Compound, System, Functional, Remark, Result
AlCl2(ads) → AlCl(ads) + Cl(ads) on the Rh(211) surface, -, rev-vdW-DF2, this method puts whole depositions too far uphill, reaction energy (each species adsorbed separately) -0.39 eV
H-terminated Si(001)-(2×1) with one subsurface P atom directly below the reaction site, "reaction GeH4(g) + H* → GeH3* + H2(g) (exchange with a surface group; the molecule's Ge atom gives one of its own H atoms to the leaving group, and takes the surface's) at a surface Si atom, 2.36 nm² surface cell", RPBE//r²SCAN+rVV10, not checked against measurements; other bonds change too; the product isn't quite the equation's, "reaction energy (from the separated reactants to the separated products) 1.18 eV; reaction energy (from the separated reactants to the adsorbed products, before desorption) 1.19 eV; desorption energy of the gaseous product 0.00 eV"
dissociation of adsorbed cyclo[C(CH)CHCHCHCH] into cyclo[C(C)CHCHCHCH]* and H* on Ir(111), -, rev-vdW-DF2, not checked against measurements, reaction energy (each species adsorbed separately) 0.02 eV
surface reaction Al(CH3CH(CH2)CH3)3(ads) → Al(CH3CH(CH2)CH3)2(ads) + CH3CH(CH2)CH3(ads) on NiAl(110) with mixed Al/Ni termination, -, optB88-vdW//rev-vdW-DF2, this method puts whole depositions too far uphill, reaction energy (each species adsorbed separately) -0.25 eV
bare C54-TiSi2(001), "reaction [C5H4N]* + MoO2Cl2 → Cl* + [C5H4N]MoO2Cl* at a full inhibitor layer of pyridine (bound by pyridine → C5H4N* + H*; 3.8 per nm²), 1.57 nm² cell", rev-vdW-DF2//r²SCAN+rVV10, not checked against measurements; the slab has a lower form, reaction energy (from the separated reactants to the adsorbed products) -0.09 eV
amorphous HfO2 with 6.7 OH/nm², "reaction Hf(NMe2)4 → HfC8H24N4(H)* (in which the surface's O-H bond parts, with what it took from the surface in brackets; Hf(NMe2)4 = tetrakis(dimethylamido)hafnium), 1.19 nm² supercell", optB88-vdW//r²SCAN+rVV10, not checked against measurements; one patch of a glass that a learned potential made, reaction energy (from the separated reactants to the adsorbed products) -2.90 eV
amorphous SiO2 with 4.1 OH/nm², "reaction [CHO2]* + MoCl5 → Cl* + [CHO2]MoCl4 at a full inhibitor layer of HCOOH (bound by HCOOH + OH* → CHO2* + H2O; 4.1 per nm²), less one molecule per cell,, 1.45 nm² supercell", r²SCAN+rVV10, not checked against measurements; one patch of a glass that a learned potential made; the separated products may be too high; the slab has a lower form, reaction energy (from the separated reactants to the separated products) 0.21 eV
fragmentation SiBrCH3(a) → CH3(a) + SiBr(a) on (210)-oriented TiSi with silicon termination (axis convention b < c < a), -, r²SCAN+rVV10//rev-vdW-DF2, not checked against measurements, reaction energy (each species adsorbed separately) 0.79 eV
the reaction cyclo[CCHCH(O)CH2CH2CH]* + O* → cyclo[CCCH2CH2CH(O)CH]* + OH* on Ru(0001), -, optB88-vdW//rev-vdW-DF2, not checked against measurements, reaction energy (each species adsorbed separately) 0.65 eV
the reaction CHC* → CH* + C* on Si-terminated IrSi(011) (axes b < a < c), -, rev-vdW-DF2, not checked against measurements, reaction energy (each species adsorbed separately) 1.54 eV
surface step RuH(PF3)2(ads) → RuH(PF3)(ads) + PF3(ads) on CsCl-structured RuSi(110) with mixed Ru/Si termination, -, optB88-vdW//rev-vdW-DF2, this method puts whole depositions too far uphill, reaction energy (each species adsorbed separately) 0.11 eV
SiFI2(a) → SiI2(a) + F(a) on NiSi(111)-Ni/Si, -, optB88-vdW//rev-vdW-DF2, not checked against measurements; the surface itself rearranges; a bond is so stretched that an adsorbate may be little more than its pieces, reaction energy (each species adsorbed separately) -0.53 eV
amorphous WO3 with 4.1 OH per nm² (a model of tungsten's native oxide), "reaction O-H* + Ru(C6H6)(chd) → O-Ru(chd)(C6H6·H)* (Ru(C6H6)(chd) = (benzene)(1,3-cyclohexadiene)ruthenium), 1.46 nm² cell", r²SCAN+rVV10, not checked against measurements; one patch of a glass that a learned potential made, reaction energy (from the separated reactants to the adsorbed products) -0.92 eV
organosilicate glass (SiCOH) with CH3/Si = 1 (Si22C22O33H66 model), "reaction Si-O + HCl → Si-Cl + H-O of one molecule with one Si-O bond, arithmetic mean across 3 typical bonds", r²SCAN+rVV10, this method missed its lab check on reaction energies; the glass is a bond-switching model, "reaction energy (from the free gas and the empty glass, negative if favourable) 0.27 eV"
AlCl3* ⟶ AlCl2* + Cl* at the Al-terminated (110) facet of γ-phase TiAl, -, r²SCAN+rVV10//rev-vdW-DF2, this method puts whole depositions too far uphill; the slab's lower magnetic state isn't used, reaction energy (each species adsorbed separately) 0.22 eV
Si27C18O45H54 model of organosilicate glass (SiCOH) with a methyl-to-silicon ratio of 2:3, "reaction Si-CH3 + HF → Si-F + CH4 of one molecule with one Si-CH3 bond, single site chosen for a low-energy transition state: bond length 1.83 Å, Si under attack with 3 O and 1 C neighbors, departing C with 3 H and 1 Si neighbors and angles to the bond of 109°, 110° and 113°", PBE0-D3(BJ) on r²SCAN+rVV10 geometries, the same calculation in r2SCAN+rVV10 missed its lab check on reaction energies; the glass is a bond-switching model, "reaction energy (from the free gas and the empty glass, with the by-product removed to the gas, negative if favourable) -1.42 eV"
AlBr2I(ads) → AlBrI(ads) + Br(ads) on Al-terminated Al3Ta(110), -, RPBE//rev-vdW-DF2, this method puts whole depositions too far uphill, reaction energy (each species adsorbed separately) 0.22 eV
amorphous TiO2 with 4.1 OH/nm², "reaction O-H* + MoCp2H2 → O-MoH(C5H5)2* + H2 (MoCp2H2 = bis(cyclopentadienyl)dihydridomolybdenum), 1.46 nm² supercell", r²SCAN+rVV10, not checked against measurements; one patch of a glass that a learned potential made, reaction energy (from the separated reactants to the adsorbed products) -0.48 eV; reaction energy (from the separated reactants to the separated products) -0.42 eV; desorption energy of the gaseous product 0.06 eV
unpassivated clean InN(11-20) surface, "reaction Mg(C5H5)2(g) → MgC5H5* + C5H5* (dissociative adsorption; MgC5H5 goes to the N atom and C5H5 to the In atom) at two bonded surface atoms (bare In and bare N), 1.40 nm² surface cell", RPBE//r²SCAN+rVV10, not checked against measurements, "reaction energy (from the separated reactants to the product, at the best site found) 0.19 eV"
AlHCl(ads) → AlH(ads) + Cl(ads) on the Cu(111) surface, -, r²SCAN+rVV10//rev-vdW-DF2, this method puts whole depositions too far uphill, reaction energy (each species adsorbed separately) 0.34 eV
step Ti(CH3)Br3* + H* → TiBr3* + CH4* on Al3Ti(110) with Al termination, -, optB88-vdW//rev-vdW-DF2, this method puts whole depositions too far uphill; the program warned about an electronic state, reaction energy (each species adsorbed separately) -0.25 eV
the reaction SiO* → O* + Si* on Si-terminated tetragonal MoSi2(112) precovered with 14.5 O per nm², 1.24 nm² cell, RPBE//rev-vdW-DF2, "not checked against measurements; the surface itself rearranges; the layer rearranges into a higher form than its reference, and a lower one may exist; the layer has a lower arrangement that the search missed; may include a further rebuilding of the surface", reaction energy (each species adsorbed separately) 1.18 eV
the reaction CoCl2* + H* → CoCl* + HCl* on Co/Si-terminated CoSi2(110), -, rev-vdW-DF2, this method puts whole depositions too far uphill, reaction energy (each species adsorbed separately) 0.23 eV
otherwise clean Si(001)-(2×1) with a Ge top layer, "reaction SiH2CH3* → SiH2* + CH3* (decomposition of an adsorbed fragment; the group's CH3 moves to a surface Ge atom that is two bonds from its site, and its Si atom bonds to a surface Ge atom that is two bonds from its site) at the two atoms of one dimer (Ge-SiH2CH3 and Ge-H), 2.36 nm² surface cell", RPBE//r²SCAN+rVV10, not checked against measurements, "reaction energy (to the product, at the best site found) 0.11 eV"